DFT results

Compound  Space group  System  Functional  Remark  Result
In7GaO12  C2/c  (110) surface, ending in InO2 over In2O2 and, on the other side, ending in In over 3 O  r2SCAN  -  mean surface energy 1.31 J/m²; filled surface states above valence top 0.35 eV; mean tensile surface stress averaged over directions 1.9 N/m
LaRh2B2C  I4/mmm  (001) surface, ending in LaC over B  r2SCAN  -  work function 2.7 eV
rhombohedral Bi2Se3  R-3m  Sn on Bi's site  r2SCAN+rVV10 with HSE06 band edges  further charges may be stable  transition level above valence band (+1/-1) 0.52 eV; transition level below conduction band (+1/-1) 0.30 eV
(110) chalcopyrite BeGeP2 surface  -  P-terminated, with BeGe beneath  r2SCAN  -  surface energy 1.1 J/m²
zinc-blende GaP  F-43m  O on P's site next to a vacancy of P  r2SCAN  the host may rearrange around O_P–v_P(+2); O_P–v_P can rearrange into a lower defect; v_P can rearrange into a lower defect  binding energy (positive if they attract) (O_P(+1) + v_P(+1) → O_P–v_P(+2)) 0.23 eV
chalcopyrite MgGeAs2  -  O atom occupying an As lattice site (O_{As})  HSE06  -  zero phonon line (hole capture at charge -1) 0.76 eV; relaxation energy (hole capture at charge -1) 0.46 eV; mean phonon energy (hole capture at charge -1) 21 meV; lower bound on the Huang Rhys factor (hole capture at charge -1) 21.6; classical barrier to nonradiative capture (hole capture at charge -1) 0.05 eV
Cu2O  Pn-3m  C on O's site  r2SCAN with HSE06 band edges  -  unpaired electrons (charge +2) 0.00; unpaired electrons (charge +1) 1; unpaired electrons (charge 0) 0.00; unpaired electrons (charge -1) 1; unpaired electrons (charge -2) 0.00
RbH2I3  P-1, no. 2  -  r2SCAN+rVV10  -  nearest neighbours (H–I) 1.67 Å; nearest neighbours (Rb–I) 3.66 Å
InGaZnO4  P2/m, no. 10  Al-vacancy pair (Al_{Zn}–V_{In}), an ordered alloy  HSE06  Al_Zn–v_In(+1) can rearrange into a lower defect; the host may rearrange around Al_Zn–v_In(+1); Al_Zn–v_In can rearrange into a lower defect; the host may rearrange around v_In(0)  binding energy (positive if they attract) (Al_Zn(+1) + v_In(0) → Al_Zn–v_In(+1)) 0.22 eV
SrSnO3  Cmcm, no. 63  Li atom occupying a Sr lattice site (Li_{Sr}), in the growth that favours it most  r2SCAN with HSE06 band edges  further charges may be stable  formation energy with Fermi level at valence band top (charge +1) 1.82 eV; formation energy with Fermi level at valence band top (charge 0) 1.76 eV; formation energy with Fermi level at valence band top (charge -1) 2.87 eV
Gd3Ir  Pnma  (010) surface, ending in Gd over GdIr  r2SCAN  -  work function 2.7 eV
LaCuOS  P4/nmm  N on O's site  HSE06  -  transition level above valence band (0/-1) 0.04 eV; transition level below conduction band (0/-1) 2.85 eV
SnS1.889Te0.111  P-3m1  random alloy  HSE06  -  computed band gap with spin-orbit coupling 1.64 eV
(101) Gd5Y3O12 surface  I212121, no. 24  GdO2-terminated, with Y2O beneath, from the bulk band edges  r2SCAN  -  electron affinity 0.9 eV
Ta2W2O11  R-3m, no. 166  -  r2SCAN+rVV10  -  nearest neighbours (W–O) 1.72 Å; nearest neighbours (Ta–O) 1.91 Å
MgV0.75Al1.25O4  I41/amd  random alloy  r2SCAN+U  -  formation energy -3.1 eV per atom